Calculated properties

When the (0001) quartz-type germanium oxide surface (9.6 Å thick) is calculated with LDA, the ionization potential is 8.44 eV.
When a sheet of SnGeS2Se2 [P2/m] (2 layers) is calculated with r2SCAN+D3(BJ), the ionization potential is 6.03 eV.
We ran HSE06@PBE on the (11-20) InAlPAs surface [R3m, No. 160] (4.1 Å thick) and found that its ionization potential is 5.97 eV.
We ran HSE06@PBE on the (11-20) MgZnSe2 surface [P3m1, No. 156] (8.2 Å thick) and found that its ionization potential is 6.70 eV.
When a slab model of the (11-20) surface of germanium monotelluride (thickness of about 8 Å, with substitution of the outermost Ge by Sn) is calculated with HSE06 (remark: doubtful: the step to a band edge, which was taken from another method's bands, may not hold here), the ionization potential is 4.30 eV.
We ran HSE06 on the (11-20) PbSnTe2 surface [R-3m, No. 166] (4.6 Å thick) and found that its ionization potential is 4.94 eV.
We ran PBEsol on the (11-20) CdHgBe2S4 surface [P3m1, No. 156] (3.7 Å thick) and found that its ionization potential is 6.10 eV.
When the (1 1 0) zinc-blende aluminum arsenide surface (14.1 Å thick) is calculated with HSE06, the ionization potential is 5.81 eV. In the lab, AlAs (F-43m) shows an ionisation energy of 6 eV.